First-principles data

otherwise H-terminated 4H-SiC(11$\bar{2}$0), band of the bend of SiH bonded to three C (mixed with the motion of the slab's own bonds; skeletal bend at C bonded to four Si; the 2nd highest in wavenumber of 3 such; 8 modes per cell) at the reacting site after the step SiH4(g) → SiH3* + H* (at two bonded surface atoms (bare Si and bare C)), 1.1 nm² per periodic cell
functional: r2SCAN+rVV10
remark: the product may have lower forms; less sure, as it couples to atoms that were held
harmonic vibrational frequency (intensity-weighted average): 814 cm⁻¹
harmonic vibrational frequency upon H-to-D isotopic substitution: 664 cm⁻¹

hydroxylated monoclinic HfO2(-111), with 2.3 terminal OH and 2.3 bridging OH per nm², band of the O-H stretch of OH bonded to two Hf (one mode per cell) at the reacting site after the step OH* + EtSH → SEt* + H2O, 1.3 nm² cell
functional: rev-vdW-DF2
remark: such values missed their lab check in r2SCAN+rVV10; the product may have lower forms
band position (harmonic approximation): 3656 cm⁻¹

α-cristobalite SiO$_{2}$(101) slab bearing 4.9 single silanols (≡Si-OH) per square nanometer of surface, loss peak (mostly the bend of OH bonded to Hf and Si) in the infrared difference spectrum (after less before, reacting groups only, field normal to the surface, 20 cm-1 line width) of the step O-HfCl3* + N2H4 → O-HfCl2(NHNH2)* + HCl (earlier: HfCl4 binds at O-H and loses Cl as HCl), 1.6 nm² per periodic cell
functional: r2SCAN+rVV10
remark: such values missed their lab check in r2SCAN+rVV10; the product may have lower forms
band position (harmonic approximation): 1136 cm⁻¹

β-trisilicon tetranitride, hafnium-for-silicon substitution adjacent to a magnesium-for-silicon substitution, charge -2, C1 but nearly Cs symmetry, local vibrational mode: the 3rd highest of 4, mostly of atoms other than the defect's Mg
functional: PBEsol at r2SCAN's lattice
remark: may lie within the host's longitudinal optical band
harmonic wavenumber ν̃: 1170 cm⁻¹

alpha-aluminum(III) oxide in R$\bar{3}$c, #167, carbon-for-aluminum substitution adjacent to a calcium-for-aluminum substitution, charge -2, C1 symmetry, local vibrational mode: the highest of 2, mainly a stretch of O-C
functional: RPBE at r2SCAN's lattice
remark: its lab check passed, but had no case like this
harmonic wavenumber ν̃: 1253 cm⁻¹

monoclinic zirconium(IV) oxide, nitrogen at an interstitial site, charge +1, C1 symmetry, local vibrational mode: the only one
functional: DFT (r2SCAN)
remark: its lab check passed, but had no case like this
harmonic wavenumber ν̃: 884 cm⁻¹
ν̃_harm (¹⁴N → ¹⁵N at the defect's N): 869 cm⁻¹
harmonic LVM frequency with one ¹⁶O located 1.45 Å from the defect N replaced by ¹⁸O: 869 cm⁻¹

gaseous RuFCl⁺, quartet, cation of: chlorofluororuthenium
functional: ωB97X-D3(BJ)
harmonic frequency ω_1 (of 3 modes, lowest first): 132 cm⁻¹
harmonic frequency ω_2 (of 3 modes, lowest first): 488 cm⁻¹
harmonic frequency ω_3 (of 3 modes, lowest first): 754 cm⁻¹

hydrogen-terminated silicon (100)-(2×1) with one hydrogen atom at each end of every dimer, band of the bend of SiH bonded to three Si (2 modes per cell) at the reacting site before the step Si-H* + BCl3 → Si-BCl2* + HCl, 1.2 nm² per periodic cell
functional: rev-vdW-DF2
harmonic vibrational frequency (intensity-weighted average): 592 cm⁻¹

AlN(10-10), with one NH2 on each top Al and one H on each top N, gain peak (mostly the symmetric N-H stretch of weakly hydrogen-bonded NH2 bonded to Al) in the infrared difference spectrum (after less before, reacting groups only, field normal to the surface, 20 cm-1 line width) of the step N-H* + HfCl4 → N-HfCl3* + HCl, 0.9 nm² cell
functional: r2SCAN+rVV10
remark: noisy force constants; the product may have lower forms
band position (harmonic approximation): 3477 cm⁻¹

InGaZnO4 in P2/m, N on O's site next to N on O's site, Ga and Zn ordered in rows, charge +1, Ci but nearly C2h symmetry, local vibrational mode: the highest of 3 found about its light atoms, mainly a stretch of N-N
functional: PBEsol at r2SCAN's lattice
remark: its lab check passed, but had no case like this; the defect has a further local mode, which wasn't calculated
harmonic wavenumber ν̃: 1016 cm⁻¹

zincblende indium monophosphide, phosphorus-on-indium antisite defect adjacent to a silicon-for-indium substitution, charge +1, Cs symmetry, local vibrational mode: the 8th highest of 10 found about its light atoms, in a phonon gap
functional: DFT (r2SCAN)
remark: its lab check passed, but had no case like this; the defect has a further local mode, which wasn't calculated; further local modes may be missing
harmonic wavenumber ν̃: 209 cm⁻¹
harmonic frequency with the defect's ²⁸Si replaced by ³⁰Si: 207 cm⁻¹

disilicon dinitride oxide in Cmc2$_{1}$, #36, aluminum-for-silicon substitution adjacent to hydrogen at an interstitial site, charge 0, C1 symmetry, local vibrational mode: the highest of 2, mainly a stretch of N-H
functional: HSE06 at r2SCAN's lattice
harmonic wavenumber ν̃: 3356 cm⁻¹

gaseous ClOF, name: fluorooxochlorine
functional: ωB97X-D3(BJ)
harmonic frequency ω_1 (of 3 modes, lowest first): 346 cm⁻¹
harmonic frequency ω_2 (of 3 modes, lowest first): 688 cm⁻¹
harmonic frequency ω_3 (of 3 modes, lowest first): 1118 cm⁻¹

diamond-cubic germanium, substitutional indium atom adjacent to hydrogen at an interstitial site, at the measured lattice, charge 0, Cs symmetry, local vibrational mode: the highest of 3, mainly a stretch of Ge-H
functional: hybrid DFT (HSE06)
remark: the cell may be too small; rough, as the stretch pulls hard on its neighbours
harmonic mode frequency ω (64-site supercell, Brillouin zone sampled at one point): 2063 cm⁻¹

bixbyite In2O3 in Ia-3, C on O's site next to C on O's site, charge +4, C1 symmetry, local vibrational mode: the 3rd highest of 6 found about its light atoms
functional: PBEsol at r2SCAN's lattice
remark: its lab check passed, but had no case like this; further local modes may be missing
harmonic wavenumber ν̃: 974 cm⁻¹

gaseous GeHCl⁻, doublet, anion of: chlorogermylene
functional: ωB97X-D3(BJ)
harmonic frequency ω_1 (of 3 modes, lowest first): 290 cm⁻¹
harmonic frequency ω_2 (of 3 modes, lowest first): 668 cm⁻¹
harmonic frequency ω_3 (of 3 modes, lowest first): 1793 cm⁻¹